Calculated properties

La₂MgY (100) (C2/m), t_film = 5.2 Å
functional: r2SCAN meta-GGA
work function: 2.96 eV

Hf₃Ni₂Zn₉ (001) (Immm), t_film = 10.9 Å
functional: DFT (PBEsol)
work function: 3.78 eV

C₄Hf₂NbV (010) (C2/m), t_film = 7.9 Å
functional: optB88-vdW
work function: 3.91 eV

Pd8Al, (001) film, about 8 Å thick, with In for the outermost Al
functional: DFT (PBEsol)
work function: 5.09 eV

PSb₂Y₃ (100) (I4/mmm), t_film = 10.5 Å
functional: WC
work function: 3.67 eV

HfTaSe2Te2 (Cm), sheet, 2 layers
functional: DFT-LDA
remark: doubtful
work function: 4.64 eV

PdRhY₂ (110) (Fm3̄m), t_film = 4.8 Å
functional: r2SCAN meta-GGA
remark: doubtful
work function: 3.10 eV

CuTaZn₂ (110) (P4mm), t_film = 4.0 Å
functional: DFT (PBEsol)
work function: 4.17 eV

GaSrZn (112̄0) (P6₃/mmc), t_film = 6.8 Å
functional: HISS+SOC
work function: 3.23 eV

BCr₂ (101) (I4/mcm), t_film = 8.1 Å
functional: MVS
work function: 4.26 eV
observed: BCr2 (Fddd): work function 2.46 eV (extrapolated to 0 K from linear high-temperature dependence)

IrSiTe (001) (P2₁/c), t_film = 5.8 Å
functional: DFT (PBEsol)
remark: doubtful
work function: 4.77 eV

TiNb3 (Fm-3m), (110) surface, 13.8 Å film
functional: r2SCAN meta-GGA
work function: 4.54 eV

Pt4AgZn5 (P4/mmm), (101) surface, 8.4 Å film
functional: HSE06 hybrid DFT
work function: 4.33 eV

PdPt₂Te₆ (112̄0) (P3̄1m), t_film = 10.5 Å
functional: r2SCAN+SOC
remark: doubtful: the cell, or its vacuum, may be too small for this result
work function: 4.96 eV

IrPd₂Sn₄, slab model of the (101̄1) surface, film thickness ~11 Å, plane indexed on the ordered lattice
functional: HSE06 hybrid DFT
work function: 4.29 eV

AgCa₅Pd₄ (110) (P4/mmm), t_film = 5.0 Å
functional: DFT-LDA
work function: 3.01 eV